First-principles data

A defect pair of a C substitutional on As and the As vacancy in zinc-blende gallium monoarsenide in F-43m (charge -1, spin 1/2, about C1 symmetry, nucleus: As with 4 Ga at 2.44 to 2.49 Å, 2.49 Å from the atom with the most spin) was studied in DD-PBE0 on HSE06 geometries (remark: this charge is never the stable one; the isotropic part lacks core polarization), where its isotropic part of the ⁷⁵As hyperfine interaction equals 112 MHz and its axial hyperfine interaction parameter b for ⁷⁵As (where A∥ = a + 2b) equals 15.5 MHz.